Computed values

Calculations on the recoil ejection of SiHO from the surface of H-terminated Si₀.₅Ge₀.₅(100)-(2×1), one H per dimer atom, with added O at 0.8 nm⁻² (kick along the outward normal to the group SiHO as a whole with ligands that it shared with its neighbours, which has 1 Si-Si, 1 Si-Ge and 1 O-Si bonds to the surface and whose Si lies 1.38 Å below the highest atom, 1.22 nm² cell at 0 K, one trajectory after a recoil of 10.59 eV) with r2SCAN molecular dynamics yield a SiHO kinetic energy perpendicular to the surface at 8.12 fs of 8.82 eV, a SiHO kinetic energy perpendicular to the surface at 17.01 fs of 6.13 eV, a SiHO kinetic energy perpendicular to the surface at 27.51 fs of 4.10 eV, a SiHO kinetic energy perpendicular to the surface at 41.01 fs of 3.21 eV, a SiHO kinetic energy perpendicular to the surface at 54.51 fs of 2.55 eV and a SiHO kinetic energy perpendicular to the surface at 71.01 fs of 1.88 eV.
With HISS, we obtain for Al on Si's site near the interface of pseudomorphic Si0.75Ge0.25 on Si(001) (2.1 Å into the Si0.75Ge0.25 from interface 1, at a site bonded to 4 Si) (remark: one site in one model; shallow levels aren't counted) a charge state with the lowest formation energy at every Fermi level in the Si₀.₇₅Ge₀.₂₅ gap of -1 e.
With r2SCAN, we obtain for an O atom (bonded to 2 Ga and 1 Zn; to 2 Ga and 2 Zn without the defect; 3.07 Å from the defect) at an O vacancy (charge 0; the missing O was bonded to 4 Zn; nearest metals Zn at 1.4 Å, Zn at 1.4 Å, Zn at 1.7 Å, Zn at 3.1 Å and Zn at 3.4 Å) in a-GaZnO (Ga:Zn = 1:2) (remark: not checked against measurements; a learned potential made the glass; with the core hole its sign may differ) an initial-state O 1s core-level binding energy shift relative to the O average in the defect-free film of -0.35 eV and an initial-state oxygen 1s core-electron binding energy minus that of the same atom without the defect of -0.37 eV.
With r2SCAN+rVV10, we obtain for the etch step (*Ge)2(*GeH)Ge(NH2) + H2O(g) → (*Ge)2Ge(NH2)(OH) + *GeH2 (H2O breaking the Ge-Ge dimer bond) on Ge(100)-(2×1), with one H on each dimer atom (1.28 nm² cell) (remark: this method missed its lab check on barriers) a reaction barrier measured from the adsorbed initial state of 1.27 eV, a relative TS energy (separated reactants = 0) of 0.82 eV and a reverse barrier height of 0.97 eV.
Calculations on atomic H on Al-terminated RuAl(100) with 13.6 H per nm² preadsorbed (1.61 nm² cell) with rev-vdW-DF2 yield a nearest surface Al distance from adsorbate H of 1.59 Å.
With harmonic transition-state theory on rev-vdW-DF2, we obtain for the reaction SiH4* + F* → SiH3* + HF* on Si-terminated IrSi(011) (axes b < a < c) precovered with 5.1 F per nm² (1.57 nm² cell) (remark: this method missed its lab check on clean surfaces' barriers; the barrier may be too high, as the path starts above the reactants' lowest state; DFT didn't follow the whole path) a log10 of the site-normalized backward rate constant in s⁻¹ at unit coverages, 300 °C of -6.0.
With HSE06, we obtain for the V_{O}–C_{Si} center in α-quartz silicon(IV) oxide (P3₂21) (net spin 0 μB at charge +2 and 1 μB at charge +1, in a metastable form at charge +1) (remark: one charge is never the lowest (negative U); an unsure charge correction; such barriers missed their lab check, and real ones can be far lower) a classical barrier to hole trapping by the defect in charge state +1, from configuration-coordinate curves of 0.40 eV and a hole capture barrier from Marcus theory (initial charge state +1) of 0.47 eV.
With HSE06, we obtain for As on N's site next to interstitial F in wurtzite GaN (P63mc) (charge 0, spin 1/2, about Cs symmetry, nucleus: Ga with 3 N at 1.90 to 1.92 Å and 1 As at 2.31 Å, 2.31 Å from the atom with the most spin) (remark: this charge is never the stable one) a ⁶⁹Ga nuclear quadrupole coupling eQV_zz/h of 40.7 MHz, a quadrupole asymmetry parameter of 0.20, a Voronoi atomic spin population ρ of 0.125 electrons, a s-orbital spin population in the atom's PAW sphere of 0.006 electrons, a p-orbital spin population in the atom's PAW sphere of 0.076 electrons and a d contribution to the site's PAW-sphere spin magnetisation of 0.020 electrons.
With harmonic transition-state theory on r2SCAN+rVV10//rev-vdW-DF2, we obtain for the reaction H2* → 2 H* on Mo(110) precovered with 1.8 CH2CHCHCH2 per nm² (1.12 nm² cell) (remark: the same calculation in rev-vdW-DF2 missed its lab check on clean surfaces' barriers; the layer has a lower arrangement that the search missed) a log10(k_1/s⁻¹), forward step, T = 200 °C of 11.8, a log10(k_1/s⁻¹), forward step, T = 300 °C of 12.0, a log10(k_1/s⁻¹), forward step, T = 400 °C of 12.2, a log10 of the site-normalized backward rate constant in s⁻¹ at unit coverages, 300 °C of 0.9 and a log10 of the reactive uptake coefficient at 300 °C, excluding site blocking by the layer of 0.0.
With PBEsol, we obtain for Hf₀.₂₅Zr₀.₇₅O₂ (polar orthorhombic Pca2₁) doped with Mg on 3.12% of the cation sublattice and charge-balanced by vacancies on 1.56% of O sites (stress-free, one quasi-random Zr24Hf7MgO63 cell, uniform polarization reversal with the polar and spacer layers swapping roles) (remark: the same calculation in r2SCAN+rVV10 missed its lab check; real films switch at far lower fields) an intrinsic E_c from the steepest slope of the path (forward) of 10.1 MV/cm and an E_c,int from the path's maximum slope, backward direction of 8.3 MV/cm.
Calculations on hafnium impurity atoms dissolved in cubic NbC (columbium carbide) (Fm3̄m) (rich limits set by the pure elements or spontaneous vacancies, ignoring other compounds) with optB86b-vdW on r2SCAN geometries (remark: the same calculation in r2SCAN missed its lab check; this route is in doubt) yield an activation energy for Nb-vacancy-mediated diffusion at equilibrium under Nb-rich conditions, referenced to the most stable site of 8.80 eV and an equilibrium activation energy Q for diffusion via Nb vacancies in the C-rich limit, measured from its lowest-energy site of 8.68 eV.
With TASK on r2SCAN geometries, we obtain for thallium-doped GaSb (F-43m) with a dopant concentration of 5.5×10²⁰ atoms/cm³ (3.12% of the gallium replaced) (periodic array of neutral dopants, at the undoped r2SCAN+rVV10 lattice, no spin-orbit coupling) (remark: the same calculation in HSE06 missed its lab check) a calculated dopant-induced band-gap change ΔE_g between host-derived band edges of -0.037 eV.
With PBEsol on rescaled r2SCAN geometries, we obtain for Fᵢ diffusion in trigonal W₂C (tungsten hemicarbide) (P3̄1m) (remark: not checked against measurements; reaching this path from the most stable site may cost more) a migration energy for three-dimensional diffusion excluding zero-point energy of 2.33 eV and an activation energy for three-dimensional migration including r2SCAN zero-point energy of 2.37 eV.
Calculations on an ordered monolayer of the amine C10H6F17N (R-NH2 → RNH2*, R = 1H,1H,2H,2H-perfluorodecyl) on clean (11̄02) facet of α-phase Al₂O₃ (2.74 molecules per nm², 2 per cell) with rev-vdW-DF2 (remark: this kind of calculation missed its lab check; such tilts were far too large) yield an average inclination of the tails to the substrate normal of 48.5 degrees.
Calculations on the reaction RuO4* → RuO3* + O* on Ru/Si-terminated CsCl-type RuSi(110) precovered with 4.1 N(CH3)2 per nm² (0.97 nm² cell) with r2SCAN+rVV10//rev-vdW-DF2 (remark: the same calculation in rev-vdW-DF2 missed its lab check on clean surfaces' barriers; the surface itself rearranges; the layer rearranges into a higher form than its reference, and a lower one may exist; an adsorbed state may be short-lived; only an estimate, as no saddle converged) yield an E_a from the adsorbed reactant of 0.89 eV.
Calculations on interstitial sodium at a (0001) triple Shockley-type stacking fault, (5,3) in Zhdanov notation, in hexagonal SiC (carborundum) (P6₃mc) (4H polytype, Zhdanov numbers counted towards the Si face, charge +1) with r2SCAN (VASP) yield a q_Bader(Na) at the lowest-energy site near the fault centre of 0.7 e and a d_min(Na-C) at the lowest-energy site near mid-fault of 2.087 Å.
With r2SCAN, we obtain for a Zn atom (bonded to 4 O; 2.36 Å from the defect) at interstitial H (charge +1; as a hydroxyl; nearest metals Zn at 2.4 Å, In at 2.6 Å, In at 2.7 Å, In at 3.0 Å and In at 3.1 Å) in a-InZnO (In:Zn = 5:1) (remark: such values missed their lab check; a learned potential made the glass) a C_Q (e²qQ/h) of ⁶⁷Zn of -15.3 MHz and a η (EFG) of 0.56.
Calculations on tetragonal TiAl₃ (titanium trialuminide) (I4/mmm) (D022 structure, in tension along [100], other stresses relaxed) with r2SCAN yield a true tensile stress at 13.1% strain of 17.8 GPa, a true tensile stress at 13.8% strain of 9.82 GPa and a true tensile stress at 15% strain of 6.90 GPa.
With HSE06, we obtain for an added F atom (bonded to 1 Si at 1.61 Å; 0.3 Å into the amorphous SiO2 from the interface) at a Si dangling bond (backed by two Si and one Ge) with added F (charge 0; 0.3 Å into the Si0.75Ge0.25 from the interface) in a stack of SiO₂/Si₀.₇₅Ge₀.₂₅(110) stack with the Si₀.₇₅Ge₀.₂₅ coherently strained to silicon (remark: one small model of the interface) a F IAO charge (ground state) of -0.54 e.
With r2SCAN ΔSCF, we obtain for the Cu_{Al} defect in AlAs (aluminium arsenide) (charge -2, atom: As with 1 Cu at 2.39 Å and 3 Al at 2.41 Å, 2.4 Å from the defect) (remark: such values missed their lab check; one k-point can split like atoms by about 0.3 eV) an As 3d core-level shift (CLS) referenced to the ideal bulk crystal of -1.19 eV, an initial-state component of the arsenic 3d XPS chemical shift, referenced to the defect-free host of -1.14 eV and a final-state relaxation contribution to the As 3d BE shift from the perfect-lattice value of -0.05 eV.
Calculations on Al-doped monoclinic Hf₀.₇₅Zr₀.₂₅O₂ (P21/c) with Al on 12.5% of cation sites and charge-compensating vacancies on 3.12% of O sites (stress-free, one quasi-random Hf21Zr7Al4O62 cell) with LDA (remark: not checked against measurements) yield an energy relative to the polar o-phase (Pca2_1) of -51.3 meV per formula unit.
Calculations on N₂H₄(a) → NH₂NH(a) + H(a) on Ir(211) precovered with 1.6 hexafluoroacetylacetonato ligands/nm² (1.82 nm² cell, hfac: hexafluoroacetylacetonate) with optB88-vdW//rev-vdW-DF2 (remark: the same calculation in rev-vdW-DF2 missed its lab check on clean surfaces' barriers; the clean surface's cell may differ in width) yield a coverage-induced shift of the transition-state energy from its clean-surface value, both relative to the gas phase of -0.30 eV.
With r2SCAN+rVV10, we obtain for Sn_4 cluster supported on a WS₂ monolayer (lowest form found, unreacted with the surface) (remark: this method missed its lab check; the flat form isn't level) a binding energy per atom relative to isolated adatoms (positive = bound) of 1.48 eV, an energy required to detach a single atom from the cluster onto the bare surface as an isolated adatom of 2.36 eV, a binding energy per atom relative to free atoms (positive = bound) of 2.49 eV and a fragmentation energy into adsorbed clusters of 2 and 2 atoms of 2.64 eV.
With r2SCAN+rVV10 on r2SCAN geometries, we obtain for one impact of a neutral 50 eV Xe atom on m-HfO₂(1̄11) fluorinated to 18.3 F atoms/nm² (incident along the normal, on a line that passes 1.14 Å from F 1.0 Å above the top and 1.30 Å from Hf 0.5 Å below the top, slab at 0 K, at the moment of the greatest force on the projectile) (remark: not checked against measurements; one trajectory, not a mean) a relative potential energy (reference: substrate at rest, projectile far from the surface) of 19.99 eV.